Calculated properties

Crystal	System	Method	Remark	log10 of the first-order rate constant for reaction of the adsorbed species, in s⁻¹, at 250 °C
methylated amorphous SiO2 as a model for SiOCH, with 2.8 Si–CH3 nm⁻² and 1.4 OH nm⁻²	reaction O-H* + Ge2H6 → O-GeH3* + GeH4, supercell area 1.45 nm², p_gas = 10 Pa	transition-state theory on optB88-vdW//r²SCAN+rVV10	r2SCAN+rVV10 missed its lab check on sticking probabilities; one patch of a glass that a learned potential made; the slab may have a lower form; with estimated vibrations	-6.7